DFT results

Q: What does rev-vdW-DF2 give for BaAsF (space group Cmcm, orthorhombic) (+2% (001) biaxial strain)?
A: The strain energy is 5.535 meV per atom and the mean in-plane stress (negative in compression) is 1.762 GPa.

Q: What does PET-MAD-S 1.6 (machine-learned potential) give for ordered CuGaS0.5Te1.5 (space group C2, monoclinic) (+2% (001) biaxial strain, out-of-plane dimension fixed)?
A: The strain energy is 8.006 meV per atom and the mean in-plane stress (negative in compression) is 2.449 GPa.